Relaxed structures from a DFT study of P substituting for Ir at the coincidence interface of IrAl(110) with O-terminated α-quartz SiO2(0001)

They can include metastable forms and reference structures, such as a clean host or a free molecule. Learned potentials proposed many of the starting structures, and made any amorphous part.

A slab (Al63Ir63O72Si30), relaxed in r2SCAN with the first 38 atoms held:
228
Lattice="0 8.4671 0 -14.9678 0 0 0 0 37.18" pbc="T T F"
Si -12.215 1.579 15.008
Si -9.733 5.807 15.061
Si -14.733 5.739 15.227
Si -7.29 1.727 15.259
Si -2.18 1.705 15.303
Si -4.706 5.992 15.285
O -13.592 0.952 15.493
O -0.994 4.904 15.822
O -10.976 5.304 15.922
O -5.91 1.82 16.134
O -8.476 5.984 16.102
O -3.346 6.146 16.165
O -8.473 1.477 16.342
O -11.264 1.665 16.34
O -3.3 1.253 16.43
O -0.937 1.65 16.403
O -5.817 5.534 16.43
O -13.713 5.913 16.502
Al -14.182 0.908 17.114
Al -2.096 5.154 17.146
Al -4.886 0.878 17.309
Al -7.585 5.045 17.321
Al -10.785 0.637 17.728
Al -10.874 5.057 17.655
Al -1.925 0.715 17.847
Al -7.863 0.76 17.882
Al -13.788 4.834 17.921
Ir -12.205 2.905 18.034
Al -4.857 4.988 17.969
Ir -9.213 7.127 18.039
Ir -6.293 2.949 18.109
Ir -0.476 2.998 18.096
Ir -9.199 3.079 18.081
Ir -3.297 3.081 18.127
Ir -3.395 7.19 18.108
Ir -12.468 7.272 18.088
Ir -6.241 7.305 18.103
Ir -0.278 7.27 18.103
O -8.787 2.97 6.514
O -11.359 7.252 6.54
O -6.074 7.254 6.507
O -13.941 2.917 6.642
O -3.566 3.07 6.629
O -1.347 7.326 6.617
O -7.077 6.502 7.525
O -4.607 2.248 7.551
O -12.178 6.409 7.648
O -2.262 6.453 7.62
O -9.663 2.237 7.655
O -14.813 2.133 7.751
Si -8.69 3.483 8.044
Si -11.269 7.682 8.096
Si -6.133 7.716 8.054
Si -13.863 3.381 8.19
Si -3.715 3.446 8.194
Si -1.35 7.67 8.197
O -6.776 0.632 8.506
O -9.306 4.87 8.515
O -11.978 0.526 8.655
O -14.523 4.739 8.697
O -4.418 4.788 8.687
O -2.054 0.506 8.784
O -7.417 3.149 8.98
O -9.956 7.379 8.989
O -12.587 3.051 9.118
O -4.965 7.346 9.104
O -0.112 7.287 9.156
O -2.582 3.05 9.274
Si -6.923 1.758 9.644
Si -9.429 6 9.655
Si -12.033 1.678 9.778
Si -14.526 5.912 9.802
Si -4.471 5.964 9.783
Si -2.073 1.651 9.913
O -10.564 1.95 10.391
O -5.515 2.024 10.402
O -13.041 6.184 10.369
O -3.015 6.207 10.443
O -7.997 6.261 10.368
O -0.609 1.881 10.549
O -8.012 1.253 10.721
O -10.501 5.493 10.753
O -13.053 1.204 10.948
O -0.55 5.467 11.013
O -5.511 5.552 10.954
O -3.105 1.202 11.085
Si -9.447 1.413 11.433
Si -11.939 5.697 11.453
Si -7.006 5.726 11.534
Si -4.591 1.518 11.633
Si -2.017 5.739 11.629
Si -14.476 1.466 11.663
O -9.865 8.438 12.016
O -12.394 4.29 12.088
O -7.504 4.295 12.089
O -5.234 0.204 12.309
O -2.583 4.403 12.341
O -14.945 0.129 12.437
O -9.318 2.475 12.642
O -11.838 6.819 12.608
O -14.359 2.673 12.729
O -1.958 6.902 12.744
O -4.509 2.664 12.773
O -6.985 6.78 12.766
Si -10.818 7.912 13.216
Si -8.437 3.671 13.255
Si -13.301 3.752 13.312
Si -6.141 7.97 13.446
Si -3.548 3.757 13.458
Si -0.988 7.941 13.508
O -11.607 0.705 13.804
O -9.403 4.804 13.839
O -14.095 4.985 13.961
O -7.147 0.54 14.161
O -1.946 0.603 14.171
O -4.499 4.858 14.162
O -12.372 3.077 14.431
O -9.95 7.266 14.4
O -7.51 3.116 14.463
O -2.625 3.064 14.6
O -5.147 7.372 14.59
O -0.204 7.2 14.695
Ir -9.322 0.692 20.048
Al -13.791 2.793 19.977
Al -10.787 2.819 20.021
Al -10.814 7.042 19.959
Al -1.824 7.046 20.03
Ir -12.29 0.7 20.073
Ir -6.33 0.718 20.109
Ir -3.339 0.71 20.085
Ir -0.353 0.742 20.087
Al -7.808 2.833 20.064
Al -4.821 2.81 20.086
Al -1.851 2.844 20.115
Ir -12.312 4.928 20.053
Ir -9.328 4.946 20.08
Ir -6.329 4.945 20.097
Ir -0.329 4.937 20.077
Ir -3.322 4.964 20.139
Al -7.81 7.037 20.056
Al -13.824 7.066 20.098
Al -4.829 7.07 20.112
Al -13.797 0.717 22.119
Al -10.824 0.703 22.118
Al -7.817 0.706 22.143
Al -1.845 0.716 22.131
Al -13.824 4.935 22.132
Al -10.807 4.939 22.132
Al -7.834 4.945 22.146
Al -4.831 0.714 22.165
Ir -12.311 2.826 22.165
Ir -9.315 2.804 22.177
Ir -6.324 2.829 22.211
Ir -3.338 2.83 22.218
Ir -0.335 2.825 22.194
Al -4.825 4.948 22.17
Al -1.819 4.947 22.178
Ir -12.305 7.036 22.17
Ir -9.327 7.06 22.179
Ir -6.328 7.051 22.203
Ir -3.325 7.057 22.215
Ir -0.345 7.062 22.183
Ir -12.301 0.695 24.245
Ir -0.335 0.703 24.231
Ir -9.321 0.696 24.268
Ir -6.324 0.699 24.283
Ir -3.333 0.701 24.275
Al -13.812 2.824 24.282
Al -10.815 2.817 24.266
Al -7.812 2.816 24.295
Al -4.806 2.826 24.338
Al -1.852 2.829 24.325
Ir -12.321 4.922 24.27
Ir -9.314 4.927 24.271
Ir -6.327 4.941 24.29
Ir -3.318 4.942 24.316
Ir -0.34 4.934 24.298
Al -13.81 7.042 24.264
Al -10.827 7.043 24.283
Al -7.82 7.058 24.289
Al -4.824 7.057 24.316
Al -1.827 7.053 24.309
Al -13.806 0.7 26.321
Al -10.8 0.688 26.398
Al -7.836 0.705 26.413
Al -4.828 0.714 26.434
Al -1.836 0.713 26.36
Ir -12.293 2.797 26.356
Ir -9.317 2.81 26.37
Ir -6.334 2.826 26.373
Ir -0.343 2.798 26.354
Al -10.824 4.932 26.358
Al -7.815 4.942 26.423
Al -4.82 4.943 26.409
Ir -9.326 7.048 26.363
Ir -12.329 7.051 26.363
Ir -6.34 7.068 26.382
Ir -3.309 7.085 26.378
Ir -0.314 7.06 26.359
Ir -3.353 2.806 26.45
Al -13.85 4.93 26.484
Al -1.808 4.913 26.571
Ir -12.36 0.669 28.417
Ir -0.319 0.762 28.396
Ir -12.262 4.92 28.438
Ir -9.406 0.707 28.53
Ir -6.321 0.659 28.46
Ir -3.226 0.753 28.47
Al -13.693 2.773 28.545
Ir -9.317 4.93 28.454
Ir -6.356 5.086 28.476
Ir -3.446 5.092 28.475
Al -10.842 6.99 28.532
Al -7.759 2.779 28.559
Al -10.785 2.856 28.557
Al -1.73 6.988 28.562
Al -7.867 7.144 28.564
Al -4.787 7.138 28.622
Ir -13.959 6.879 28.734
Ir -1.276 3.368 28.846
Ir -5.005 2.919 28.892
Ir -14.528 4.75 29.726
Al -13.853 0.142 30.441
Al -10.967 0.676 30.442
Al -4.763 1.086 30.388
Al -1.597 1.386 30.388
Al -3.212 3.465 30.355
Al -7.856 4.976 30.361

A slab (Al63Ir62O72PSi30), relaxed in r2SCAN with the first 38 atoms held:
228
Lattice="0 8.4671 0 -14.9678 0 0 0 0 37.18" pbc="T T F"
Si -12.215 1.579 15.008
Si -9.733 5.807 15.061
Si -14.733 5.739 15.227
Si -7.29 1.727 15.259
Si -2.18 1.705 15.303
Si -4.706 5.992 15.285
O -13.592 0.952 15.493
O -0.994 4.904 15.822
O -10.976 5.304 15.922
O -5.91 1.82 16.134
O -8.476 5.984 16.102
O -3.346 6.146 16.165
O -8.473 1.477 16.342
O -11.264 1.665 16.34
O -3.3 1.253 16.43
O -0.937 1.65 16.403
O -5.817 5.534 16.43
O -13.713 5.913 16.502
Al -14.182 0.908 17.114
Al -2.096 5.154 17.146
Al -4.886 0.878 17.309
Al -7.585 5.045 17.321
Al -10.785 0.637 17.728
Al -10.874 5.057 17.655
Al -1.925 0.715 17.847
Al -7.863 0.76 17.882
Al -13.788 4.834 17.921
Ir -12.205 2.905 18.034
Al -4.857 4.988 17.969
Ir -9.213 7.127 18.039
Ir -6.293 2.949 18.109
Ir -0.476 2.998 18.096
Ir -9.199 3.079 18.081
Ir -3.297 3.081 18.127
Ir -3.395 7.19 18.108
Ir -12.468 7.272 18.088
Ir -6.241 7.305 18.103
Ir -0.278 7.27 18.103
O -8.786 2.973 6.513
O -11.353 7.25 6.541
O -6.069 7.252 6.508
O -13.941 2.915 6.644
O -3.562 3.072 6.629
O -1.344 7.322 6.62
O -4.603 2.249 7.549
O -7.074 6.503 7.527
O -12.173 6.41 7.649
O -2.259 6.452 7.624
O -9.66 2.238 7.652
O -14.81 2.133 7.756
Si -8.689 3.484 8.044
Si -11.265 7.683 8.097
Si -6.128 7.717 8.055
Si -13.86 3.382 8.191
Si -3.713 3.447 8.194
Si -1.347 7.67 8.199
O -6.768 0.635 8.505
O -9.307 4.869 8.518
O -11.973 0.528 8.653
O -14.52 4.74 8.697
O -4.417 4.789 8.688
O -2.05 0.507 8.784
O -7.416 3.15 8.979
O -9.953 7.38 8.991
O -12.583 3.053 9.117
O -4.962 7.346 9.106
O -0.11 7.288 9.159
O -2.581 3.051 9.275
Si -6.922 1.759 9.644
Si -9.426 6.001 9.657
Si -12.031 1.679 9.777
Si -14.523 5.912 9.803
Si -4.469 5.964 9.784
Si -2.073 1.651 9.913
O -10.563 1.951 10.393
O -5.516 2.028 10.405
O -13.038 6.184 10.37
O -3.012 6.206 10.444
O -7.994 6.26 10.369
O -0.61 1.882 10.551
O -8.013 1.25 10.717
O -10.498 5.495 10.757
O -13.053 1.205 10.944
O -0.546 5.467 11.015
O -5.508 5.552 10.956
O -3.107 1.201 11.083
Si -9.445 1.413 11.432
Si -11.937 5.699 11.455
Si -7.003 5.726 11.535
Si -4.59 1.52 11.633
Si -2.014 5.739 11.629
Si -14.475 1.466 11.662
O -9.862 8.438 12.018
O -12.393 4.292 12.09
O -7.5 4.296 12.091
O -5.235 0.206 12.309
O -2.58 4.404 12.344
O -14.942 0.129 12.437
O -9.314 2.475 12.64
O -11.838 6.822 12.608
O -14.356 2.673 12.727
O -1.957 6.905 12.743
O -4.506 2.664 12.773
O -6.985 6.781 12.766
Si -10.817 7.913 13.217
Si -8.435 3.672 13.255
Si -13.299 3.752 13.312
Si -6.14 7.971 13.447
Si -3.546 3.758 13.459
Si -0.986 7.942 13.508
O -11.605 0.706 13.804
O -9.402 4.804 13.839
O -14.095 4.983 13.962
O -7.147 0.54 14.161
O -1.943 0.605 14.17
O -4.499 4.859 14.161
O -12.371 3.077 14.431
O -9.95 7.266 14.4
O -7.51 3.116 14.464
O -2.626 3.065 14.602
O -5.147 7.372 14.591
O -0.203 7.2 14.695
Ir -9.329 0.697 20.047
Al -13.788 2.795 19.978
Al -10.79 2.822 20.025
Ir -12.312 4.933 20.047
Al -10.817 7.048 19.96
Al -1.822 7.049 20.033
Ir -12.29 0.705 20.071
Ir -6.335 0.719 20.11
Ir -3.334 0.71 20.084
Ir -0.349 0.744 20.093
Al -7.815 2.834 20.064
Al -4.821 2.809 20.083
Al -1.848 2.844 20.116
Ir -9.33 4.949 20.076
Ir -6.334 4.947 20.094
Ir -0.327 4.938 20.078
Ir -3.321 4.967 20.133
Al -7.814 7.041 20.057
Al -13.824 7.072 20.099
Al -4.828 7.073 20.113
Al -13.789 0.719 22.136
Al -10.838 0.709 22.139
Al -7.838 0.709 22.142
Al -1.829 0.715 22.145
Al -13.816 4.939 22.125
Al -10.808 4.943 22.123
Al -7.84 4.948 22.148
Al -4.83 0.713 22.157
Ir -12.313 2.825 22.163
Ir -9.323 2.809 22.18
Ir -6.333 2.828 22.205
Ir -3.335 2.83 22.204
Ir -0.324 2.822 22.2
Al -4.83 4.949 22.156
Al -1.818 4.95 22.168
Ir -12.306 7.05 22.164
Ir -9.334 7.065 22.175
Ir -6.335 7.054 22.202
Ir -3.321 7.057 22.215
Ir -0.341 7.068 22.19
Ir -12.311 4.927 24.233
Ir -12.316 0.703 24.28
Ir -9.333 0.703 24.283
Ir -6.345 0.696 24.271
Ir -3.333 0.695 24.254
Ir -0.308 0.7 24.273
Al -13.798 2.821 24.312
Al -10.84 2.814 24.286
Al -7.822 2.826 24.297
Al -4.828 2.825 24.297
Al -1.822 2.817 24.302
Ir -9.321 4.933 24.264
Ir -6.324 4.948 24.29
Ir -3.324 4.932 24.289
Ir -0.332 4.943 24.286
Al -13.801 7.056 24.279
Al -10.831 7.06 24.281
Al -7.842 7.057 24.286
Al -4.821 7.051 24.304
Al -1.813 7.057 24.333
Al -1.8 0.692 26.336
Ir -12.326 7.033 26.329
Al -7.857 0.711 26.425
Al -4.869 0.695 26.354
Ir -12.321 2.781 26.4
Ir -9.327 2.829 26.357
Ir -6.331 2.823 26.364
Ir -3.333 2.755 26.358
Ir -0.323 2.805 26.369
Al -13.821 4.934 26.409
Al -10.836 4.93 26.367
Al -7.817 4.939 26.414
Al -4.788 4.924 26.427
Al -1.865 4.928 26.439
Ir -9.334 7.053 26.362
Ir -6.352 7.057 26.379
Ir -3.336 7.068 26.37
Ir -0.301 7.074 26.396
Al -10.883 0.696 26.488
Al -13.745 0.668 26.598
Ir -6.272 0.743 28.449
Ir -3.347 0.655 28.352
Ir -12.337 4.891 28.415
Ir -0.34 4.936 28.448
Ir -9.443 0.73 28.473
Ir -0.49 0.788 28.529
Al -7.794 2.76 28.542
Al -10.746 2.95 28.544
Ir -9.276 4.966 28.46
Ir -6.315 4.992 28.484
Ir -3.358 5.209 28.526
Al -10.824 6.948 28.531
Al -13.807 2.816 28.617
Al -4.926 7.114 28.629
Al -1.688 7.077 28.601
Al -7.844 7.197 28.574
Ir -4.687 2.942 28.782
Ir -2.022 2.949 28.757
Ir -13.342 7.469 28.955
Al -11.626 0.679 29.569
P -13.875 0.857 30.318
Al -13.816 5.55 30.269
Al -4.798 1.146 30.413
Al -7.826 4.979 30.354
Al -2.024 1.211 30.477
Al -3.335 3.677 30.663

A slab (Al63Ir63O72Si30), relaxed in r2SCAN with the first 38 atoms held:
228
Lattice="0 8.4671 0 -14.9678 0 0 0 0 37.18" pbc="T T F"
Si -12.215 1.579 15.008
Si -9.733 5.807 15.061
Si -14.733 5.739 15.227
Si -7.29 1.727 15.259
Si -2.18 1.705 15.303
Si -4.706 5.992 15.285
O -13.592 0.952 15.493
O -0.994 4.904 15.822
O -10.976 5.304 15.922
O -5.91 1.82 16.134
O -8.476 5.984 16.102
O -3.346 6.146 16.165
O -8.473 1.477 16.342
O -11.264 1.665 16.34
O -3.3 1.253 16.43
O -0.937 1.65 16.403
O -5.817 5.534 16.43
O -13.713 5.913 16.502
Al -14.182 0.908 17.114
Al -2.096 5.154 17.146
Al -4.886 0.878 17.309
Al -7.585 5.045 17.321
Al -10.785 0.637 17.728
Al -10.874 5.057 17.655
Al -1.925 0.715 17.847
Al -7.863 0.76 17.882
Al -13.788 4.834 17.921
Ir -12.205 2.905 18.034
Al -4.857 4.988 17.969
Ir -9.213 7.127 18.039
Ir -6.293 2.949 18.109
Ir -0.476 2.998 18.096
Ir -9.199 3.079 18.081
Ir -3.297 3.081 18.127
Ir -3.395 7.19 18.108
Ir -12.468 7.272 18.088
Ir -6.241 7.305 18.103
Ir -0.278 7.27 18.103
O -8.783 2.974 6.514
O -11.353 7.251 6.541
O -6.071 7.253 6.51
O -13.94 2.919 6.645
O -3.564 3.074 6.63
O -1.346 7.322 6.622
O -7.075 6.505 7.531
O -4.604 2.252 7.552
O -12.175 6.413 7.65
O -2.26 6.452 7.628
O -9.66 2.24 7.654
O -14.81 2.135 7.755
Si -8.688 3.487 8.044
Si -11.265 7.685 8.096
Si -6.129 7.72 8.056
Si -13.861 3.384 8.192
Si -3.713 3.451 8.194
Si -1.348 7.672 8.201
O -6.768 0.639 8.504
O -9.307 4.872 8.517
O -11.972 0.531 8.652
O -14.52 4.743 8.698
O -4.415 4.793 8.688
O -2.051 0.51 8.784
O -7.416 3.153 8.981
O -9.955 7.382 8.992
O -12.585 3.055 9.12
O -4.962 7.35 9.108
O -0.111 7.291 9.162
O -2.58 3.054 9.275
Si -6.923 1.762 9.644
Si -9.428 6.002 9.657
Si -12.033 1.681 9.778
Si -14.526 5.914 9.805
Si -4.47 5.967 9.785
Si -2.073 1.655 9.913
O -10.566 1.953 10.396
O -5.518 2.031 10.408
O -13.041 6.187 10.372
O -3.015 6.212 10.447
O -7.997 6.261 10.371
O -0.611 1.886 10.551
O -8.014 1.252 10.716
O -10.502 5.494 10.754
O -13.055 1.202 10.944
O -0.55 5.467 11.015
O -5.511 5.553 10.954
O -3.107 1.205 11.084
Si -9.446 1.414 11.433
Si -11.939 5.698 11.455
Si -7.005 5.726 11.535
Si -4.592 1.519 11.634
Si -2.018 5.738 11.631
Si -14.477 1.465 11.662
O -9.863 8.438 12.018
O -12.396 4.291 12.089
O -7.501 4.295 12.091
O -5.236 0.203 12.306
O -2.587 4.4 12.338
O -14.949 0.126 12.431
O -9.313 2.474 12.643
O -11.837 6.82 12.61
O -14.356 2.668 12.731
O -4.508 2.659 12.78
O -6.985 6.779 12.768
O -1.959 6.897 12.752
Si -10.817 7.913 13.217
Si -8.435 3.672 13.256
Si -13.3 3.751 13.312
Si -6.14 7.97 13.446
Si -3.548 3.757 13.46
Si -0.988 7.94 13.508
O -11.606 0.705 13.804
O -9.402 4.805 13.838
O -14.098 4.981 13.963
O -7.145 0.541 14.16
O -1.943 0.605 14.17
O -4.499 4.86 14.161
O -12.37 3.078 14.431
O -9.949 7.267 14.401
O -7.51 3.117 14.466
O -2.625 3.066 14.602
O -5.147 7.373 14.591
O -0.201 7.201 14.694
Ir -9.327 0.698 20.049
Al -13.786 2.796 19.978
Al -10.788 2.824 20.025
Ir -12.31 4.935 20.046
Al -10.816 7.049 19.96
Al -1.823 7.05 20.032
Ir -12.287 0.708 20.069
Ir -6.336 0.72 20.11
Ir -3.336 0.71 20.083
Ir -0.349 0.745 20.09
Al -7.815 2.835 20.065
Al -4.822 2.811 20.084
Al -1.848 2.845 20.116
Ir -6.335 4.948 20.095
Ir -0.327 4.939 20.076
Ir -9.328 4.95 20.077
Ir -3.322 4.967 20.132
Al -7.814 7.042 20.058
Al -13.822 7.074 20.099
Al -4.829 7.074 20.113
Al -13.786 0.722 22.13
Al -10.832 0.712 22.139
Al -1.832 0.717 22.139
Al -13.814 4.941 22.122
Al -10.805 4.946 22.125
Al -7.837 0.711 22.15
Al -4.837 0.714 22.157
Ir -12.31 2.829 22.164
Ir -9.321 2.811 22.184
Ir -6.335 2.83 22.208
Ir -3.337 2.83 22.204
Ir -0.324 2.824 22.197
Al -7.841 4.95 22.151
Al -4.832 4.951 22.156
Al -1.819 4.95 22.167
Ir -12.303 7.054 22.161
Ir -9.332 7.068 22.179
Ir -6.337 7.055 22.205
Ir -3.323 7.058 22.212
Ir -0.341 7.069 22.185
Ir -3.34 0.695 24.246
Ir -12.308 4.937 24.229
Ir -12.311 0.707 24.276
Ir -9.332 0.708 24.294
Ir -6.345 0.697 24.283
Ir -0.308 0.704 24.26
Al -13.794 2.827 24.311
Al -10.838 2.819 24.291
Al -7.822 2.825 24.306
Al -4.833 2.825 24.298
Al -1.822 2.821 24.301
Ir -9.319 4.935 24.27
Ir -6.328 4.949 24.293
Ir -3.327 4.935 24.286
Ir -0.329 4.94 24.28
Al -13.801 7.056 24.271
Al -10.824 7.065 24.281
Al -7.841 7.062 24.295
Al -4.827 7.053 24.305
Al -1.817 7.054 24.325
Al -1.83 0.694 26.293
Ir -3.346 2.763 26.349
Ir -12.327 7.035 26.324
Al -4.857 0.698 26.383
Ir -12.312 2.791 26.401
Ir -9.327 2.83 26.372
Ir -6.334 2.821 26.373
Ir -0.32 2.8 26.375
Al -13.822 4.93 26.41
Al -10.832 4.936 26.368
Al -7.816 4.942 26.426
Al -4.8 4.925 26.42
Al -1.858 4.929 26.429
Ir -9.334 7.061 26.372
Ir -6.351 7.061 26.391
Ir -3.343 7.067 26.369
Ir -0.303 7.07 26.375
Al -13.729 0.682 26.53
Al -10.885 0.702 26.513
Al -7.856 0.714 26.456
Ir -3.294 0.647 28.374
Ir -0.476 0.682 28.388
Ir -12.326 4.909 28.407
Ir -0.341 4.953 28.447
Ir -9.472 0.743 28.514
Ir -6.247 0.739 28.475
Ir -9.28 4.977 28.465
Ir -6.308 4.987 28.49
Ir -3.366 5.181 28.508
Al -10.835 6.979 28.529
Al -7.788 2.755 28.557
Al -10.75 2.947 28.565
Al -1.729 7.047 28.595
Al -4.903 7.111 28.644
Al -7.84 7.206 28.583
Al -13.82 2.857 28.673
Ir -1.984 2.939 28.74
Ir -4.676 2.924 28.779
Ir -13.346 7.527 28.882
Al -11.631 0.649 29.773
Al -13.802 5.639 30.25
Al -4.674 1.146 30.42
Ir -13.926 1.153 30.38
Al -7.823 4.979 30.352
Al -1.685 1.323 30.523
Al -3.319 3.658 30.658

A slab (Al63Ir62O72PSi30), relaxed in r2SCAN with the first 38 atoms held:
228
Lattice="0 8.4671 0 -14.9678 0 0 0 0 37.18" pbc="T T F"
Si -12.215 1.579 15.008
Si -9.733 5.807 15.061
Si -14.733 5.739 15.227
Si -7.29 1.727 15.259
Si -2.18 1.705 15.303
Si -4.706 5.992 15.285
O -13.592 0.952 15.493
O -0.994 4.904 15.822
O -10.976 5.304 15.922
O -5.91 1.82 16.134
O -8.476 5.984 16.102
O -3.346 6.146 16.165
O -8.473 1.477 16.342
O -11.264 1.665 16.34
O -3.3 1.253 16.43
O -0.937 1.65 16.403
O -5.817 5.534 16.43
O -13.713 5.913 16.502
Al -14.182 0.908 17.114
Al -2.096 5.154 17.146
Al -4.886 0.878 17.309
Al -7.585 5.045 17.321
Al -10.785 0.637 17.728
Al -10.874 5.057 17.655
Al -1.925 0.715 17.847
Al -7.863 0.76 17.882
Al -13.788 4.834 17.921
Ir -12.205 2.905 18.034
Al -4.857 4.988 17.969
Ir -9.213 7.127 18.039
Ir -6.293 2.949 18.109
Ir -0.476 2.998 18.096
Ir -9.199 3.079 18.081
Ir -3.297 3.081 18.127
Ir -3.395 7.19 18.108
Ir -12.468 7.272 18.088
Ir -6.241 7.305 18.103
Ir -0.278 7.27 18.103
O -8.783 2.973 6.511
O -11.352 7.25 6.539
O -6.069 7.251 6.506
O -13.939 2.916 6.643
O -3.561 3.073 6.627
O -1.344 7.324 6.618
O -4.602 2.25 7.547
O -7.074 6.503 7.527
O -12.174 6.41 7.647
O -2.259 6.452 7.623
O -9.659 2.238 7.652
O -14.809 2.133 7.753
Si -8.687 3.485 8.042
Si -11.265 7.683 8.095
Si -6.127 7.717 8.053
Si -13.86 3.381 8.19
Si -3.711 3.448 8.192
Si -1.346 7.67 8.198
O -6.766 0.637 8.501
O -9.306 4.87 8.516
O -11.973 0.528 8.651
O -14.52 4.74 8.696
O -4.415 4.789 8.686
O -2.049 0.507 8.784
O -7.415 3.151 8.978
O -9.954 7.38 8.99
O -12.584 3.053 9.118
O -4.96 7.347 9.104
O -0.108 7.288 9.157
O -2.58 3.051 9.273
Si -6.921 1.76 9.641
Si -9.426 6.001 9.655
Si -12.031 1.679 9.776
Si -14.523 5.912 9.802
Si -4.468 5.965 9.783
Si -2.072 1.652 9.912
O -10.564 1.951 10.392
O -5.516 2.027 10.405
O -13.037 6.184 10.368
O -3.012 6.207 10.443
O -7.994 6.26 10.367
O -0.609 1.883 10.55
O -8.013 1.249 10.713
O -10.498 5.494 10.755
O -13.053 1.203 10.943
O -0.546 5.468 11.014
O -5.508 5.553 10.953
O -3.106 1.203 11.082
Si -9.444 1.413 11.431
Si -11.936 5.699 11.453
Si -7.003 5.727 11.533
Si -4.59 1.521 11.633
Si -2.014 5.74 11.629
Si -14.475 1.466 11.661
O -9.86 8.439 12.018
O -12.391 4.293 12.091
O -7.498 4.297 12.092
O -5.232 0.207 12.311
O -2.579 4.405 12.344
O -14.942 0.13 12.436
O -9.311 2.477 12.637
O -11.837 6.823 12.606
O -14.354 2.673 12.726
O -1.957 6.905 12.743
O -4.506 2.667 12.772
O -6.984 6.783 12.764
Si -10.816 7.914 13.216
Si -8.434 3.673 13.255
Si -13.298 3.753 13.312
Si -6.139 7.972 13.446
Si -3.546 3.759 13.459
Si -0.986 7.942 13.508
O -11.605 0.706 13.804
O -9.402 4.803 13.839
O -14.095 4.983 13.963
O -7.146 0.54 14.161
O -1.943 0.604 14.171
O -4.498 4.86 14.161
O -12.371 3.077 14.431
O -9.95 7.266 14.4
O -7.51 3.116 14.464
O -2.626 3.065 14.601
O -5.148 7.372 14.591
O -0.202 7.2 14.694
Al -13.788 2.792 19.974
Al -10.785 2.821 20.022
Ir -12.31 4.93 20.049
Al -10.813 7.042 19.959
Al -1.826 7.045 20.029
Ir -12.288 0.7 20.072
Ir -9.323 0.694 20.05
Ir -6.334 0.717 20.115
Ir -3.341 0.709 20.082
Ir -0.353 0.74 20.088
Al -7.811 2.832 20.066
Al -4.824 2.808 20.084
Al -1.853 2.843 20.112
Ir -9.326 4.946 20.084
Ir -6.334 4.944 20.1
Ir -0.328 4.936 20.078
Ir -3.326 4.964 20.136
Al -7.811 7.037 20.058
Al -13.823 7.068 20.097
Al -4.831 7.07 20.112
Al -13.793 0.717 22.119
Al -10.825 0.705 22.124
Al -7.828 0.706 22.146
Al -1.847 0.712 22.129
Al -13.817 4.937 22.122
Al -10.802 4.942 22.13
Al -4.831 0.71 22.167
Ir -12.309 2.829 22.16
Ir -9.316 2.807 22.188
Ir -6.332 2.825 22.217
Ir -3.341 2.828 22.208
Ir -0.332 2.819 22.192
Al -7.837 4.945 22.16
Al -4.836 4.946 22.163
Al -1.823 4.948 22.166
Ir -12.303 7.037 22.165
Ir -6.334 7.05 22.211
Ir -9.327 7.061 22.185
Ir -3.328 7.054 22.213
Ir -0.345 7.064 22.185
Ir -12.308 0.696 24.239
Ir -0.33 0.695 24.248
Ir -9.324 0.701 24.286
Ir -6.341 0.693 24.288
Ir -3.33 0.691 24.266
Al -13.81 2.826 24.277
Al -10.821 2.82 24.273
Al -7.817 2.823 24.317
Al -4.825 2.819 24.317
Al -1.839 2.817 24.292
Ir -12.314 4.937 24.259
Ir -9.32 4.93 24.291
Ir -6.325 4.942 24.31
Ir -3.33 4.931 24.296
Ir -0.336 4.944 24.287
Al -4.824 7.05 24.313
Al -13.801 7.054 24.267
Al -10.82 7.056 24.286
Al -7.833 7.053 24.3
Al -1.832 7.054 24.317
Ir -12.312 2.795 26.328
Al -13.833 0.711 26.358
Al -10.816 0.708 26.412
Al -7.841 0.709 26.45
Al -4.86 0.694 26.382
Al -1.773 0.688 26.387
Ir -3.319 2.742 26.38
Ir -9.33 2.816 26.391
Ir -6.33 2.817 26.39
Ir -0.339 2.796 26.352
Al -13.799 4.936 26.408
Al -10.853 4.939 26.389
Al -7.817 4.935 26.448
Al -4.784 4.918 26.448
Al -1.862 4.928 26.421
Ir -12.32 7.094 26.359
Ir -9.329 7.058 26.387
Ir -6.345 7.054 26.399
Ir -3.328 7.071 26.377
Ir -0.294 7.076 26.382
Ir -3.3 0.646 28.384
Ir -12.409 0.822 28.422
Ir -12.304 4.942 28.403
Ir -0.377 4.994 28.39
Ir -6.261 0.737 28.492
Ir -9.316 4.941 28.483
Ir -6.317 4.98 28.508
Ir -3.324 5.185 28.524
Al -10.833 6.989 28.539
Ir -9.441 0.707 28.551
Ir -0.288 0.778 28.57
Al -7.797 2.766 28.554
Al -13.873 2.944 28.588
Al -10.843 2.902 28.574
Al -4.895 7.098 28.641
Al -1.733 7.112 28.582
Al -7.821 7.16 28.574
Ir -4.655 2.932 28.803
Ir -1.951 2.956 28.778
Al -13.79 6.932 28.751
P -13.598 0.084 30.423
Al -11.035 0.678 30.429
Al -4.73 1.142 30.438
Al -7.845 4.964 30.375
Al -1.924 1.221 30.47
Al -3.288 3.666 30.674
